* the reactant complex of the gas-phase ligand exchange SiF4 + Si(CH3)3(N(CH3)2) → SiF3N(CH3)2 + SiF(CH3)3, singlet: ωB97X-D3(BJ) Si–F separation for the bond created by the reaction 2.95 Å, MBO(Si–F) for the bond formed during the reaction 0.03